Simulation summary

* W$_{3}$CoGe$_{2}$Si$_{6}$ in C2/m: PBE average DOS within approximately ±0.4 eV of the Fermi level 0.314 states/eV per atom
* P in Cmce: PBEsol+D3 average DOS within approximately ±0.4 eV of the Fermi level 0.125 states/eV per atom
* Ni$_{9}$Sn$_{2}$Sb in I4/mmm: LDA (remark: doubtful: the average over energy may be far from the value at the Fermi level itself, and can even change the other way) average DOS within approximately ±0.4 eV of the Fermi level 0.897 states/eV per atom
* Ge₆Hf₃Mn₃Y in P6mm: AM05 average DOS within approximately ±0.4 eV of the Fermi level 0.655 states/eV per atom, spin polarisation in the vicinity of the Fermi level -0.49 %, largest atomic spin magnetic moment 2.051 μB
* NbPt$_{2}$Si$_{3}$ in Pmc2$_{1}$: r2SCAN average DOS within approximately ±0.4 eV of the Fermi level 0.291 states/eV per atom
* ordered Ta$_{0.5}$Nb$_{0.5}$WO$_{4}$ in Pm: r2SCAN average DOS within approximately ±0.4 eV of the Fermi level 0.361 states/eV per atom
* TiWTa$_{2}$ in C2/c: PW91 average DOS within approximately ±0.4 eV of the Fermi level 1.262 states/eV per atom
* FeNi$_{2}$O$_{4}$ in Fd$\bar{3}$m, -2.25% biaxial strain in the (001) plane, other dimensions held: PBEsol (remark: doubtful) average DOS within approximately ±0.4 eV of the Fermi level 0.705 states/eV per atom, E(ε) − E(0) 15.62 meV/atom, average in-plane stress (tensile positive) -12.38 GPa
* CsTe2O6 in Fd-3m: r2SCAN+D4 average DOS within approximately ±0.4 eV of the Fermi level 0.059 states/eV per atom
* Hf$_{5}$Nb$_{3}$N$_{8}$ in P2/m, -0.5% uniaxial strain along [100]: PBE average DOS within approximately ±0.4 eV of the Fermi level 0.321 states/eV per atom, E(ε) − E(0) 0.311 meV/atom, σ$_{uniaxial}$ (tensile > 0) -1.649 GPa
* GeC in Pm: PBE average DOS within approximately ±0.4 eV of the Fermi level 0.239 states/eV per atom
* TaNbW2 in P2/m: PBE average DOS within approximately ±0.4 eV of the Fermi level 0.730 states/eV per atom
* ordered BaSi$_{1.5}$Ge$_{0.5}$ in C2: r2SCAN average DOS within approximately ±0.4 eV of the Fermi level 0.309 states/eV per atom
* Ga$_{5}$AlN$_{5}$P in P3m1, +4.5% biaxial strain in the (0001) plane, other dimensions held: PBE average DOS within approximately ±0.4 eV of the Fermi level 0.043 states/eV per atom, E(ε) − E(0) 51.38 meV/atom, average in-plane stress (tensile positive) 12.84 GPa
* InBeN in Cmce: AM05 average DOS within approximately ±0.4 eV of the Fermi level 0.097 states/eV per atom
* Sc$_{5}$VN$_{6}$ in P$\bar{3}$m1: PBEsol average DOS within approximately ±0.4 eV of the Fermi level 0.197 states/eV per atom
* Ta2WMoSe8 in P3m1, +3% biaxial strain in the (0001) plane, other dimensions held: PBE+D3(BJ) (remark: doubtful) average DOS within approximately ±0.4 eV of the Fermi level 0.355 states/eV per atom
* Mn$_{3}$Ni$_{6}$InGa$_{2}$ in P$\bar{3}$m1, +2.4% biaxial strain in the (0001) plane: PBE average DOS within approximately ±0.4 eV of the Fermi level 0.695 states/eV per atom, spin polarisation in the vicinity of the Fermi level -29.34 %, largest atomic spin magnetic moment 3.422 μB, E(ε) − E(0) 13.02 meV/atom, average in-plane stress (tensile positive) 6.607 GPa
* Mg14CdSb in P-6m2: PBEsol average DOS within approximately ±0.4 eV of the Fermi level 0.403 states/eV per atom
* WMo2ReS8 in Pmm2: rev-vdW-DF2 average DOS within approximately ±0.4 eV of the Fermi level 0.239 states/eV per atom
* Hf$_{3}$TaSi$_{8}$ in C222, on the lattice of Ti3TaSi8: r2SCAN average DOS within approximately ±0.4 eV of the Fermi level 0.194 states/eV per atom
* Ta5NbN6 in Pmm2: WC average DOS within approximately ±0.4 eV of the Fermi level 0.081 states/eV per atom
* MoS$_{3}$ in Imma: vdW-DF-C09 average DOS within approximately ±0.4 eV of the Fermi level 0.621 states/eV per atom
* TaW$_{3}$Se$_{8}$ in Pmm2, +1.5% biaxial strain in the (010) plane: GFN1-xTB (tight binding) average DOS within approximately ±0.4 eV of the Fermi level 0.279 states/eV per atom, E(ε) − E(0) 4.952 meV/atom, average in-plane stress (tensile positive) 2.795 GPa